Simulation summary

freestanding (110)-oriented HfO2 thin film 8 cation layers thick, cut from the ferroelectric orthorhombic Pca2_1 phase, polar along c, peroxide formed by adding 1 O to each face of the 36 Å² cell by HSE06 on r2SCAN+rVV10 geometries (remark: this method missed its lab check; the k-mesh can miss a band edge) -> bulk-referenced ionization potential (average of the two surfaces) 8.18 eV